SnBiF5 (#8)
functional: r2SCAN
energy separation ΔE to the next valence band: 1.80 eV

PaSbH2 (#166)
functional: r2SCAN
energy separation ΔE to the next valence band: 0.00 eV